DFT results

| compound | case | functional | remark | energy referenced to the wurtzite polymorph [meV per formula unit] |
|---|---|---|---|---|
| yttrium-doped AlN, rocksalt phase, doping level 41.7% of cation sites | relaxed lattice parameters and positions (zero stress), one Al28Y20N48 SQS, no configurational averaging | HSE06 on r2SCAN+rVV10 geometries | the same calculation in r2SCAN+rVV10 missed its lab check | 231.7 |
| magnesium-doped ZnO, rocksalt phase, doping level 25% of cation sites | relaxed lattice parameters and positions (zero stress), one Zn36Mg12O48 SQS, no configurational averaging | r²SCAN | the same calculation in r2SCAN+rVV10 missed its lab check | 100.0 |
| zinc blende Zn0.67Mg0.33O with Sn on 2.08% of the cation sites and compensating vacancies on 2.08% of the cation sites | stress-free, one quasi-random Zn30Mg16SnO48 cell | HSE06 on r2SCAN+rVV10 geometries | not checked against measurements | 43.5 |
| chromium-doped AlN, rocksalt phase, doping level 25% of cation sites | relaxed lattice parameters and positions (zero stress), one Al36Cr12N48 SQS, no configurational averaging | GGA-PBEsol | the same calculation in r2SCAN+rVV10 missed its lab check; a structure has almost no gap, so the k-mesh may be too coarse; an electronic state is unsure | -62.6 |